Calculated properties

tungsten disilicide [I4/mmm, no. 139], Si_i, in an interstitial hole (non-split), lowest formation energy among the sites found by r2SCAN + dilute-defect thermodynamics with r2SCAN vibrations (remark: not checked against measurements; may not be converged with the cell's size) -> log10 of the equilibrium defect site fraction (per lattice site) at 400 °C, on-stoichiometry -41.3, log10 of the equilibrium defect concentration per lattice site at 400 °C with 0.2 at.% excess Si -35.2, log10 of the equilibrium defect concentration per lattice site at 400 °C with 0.2 at.% excess W -52.0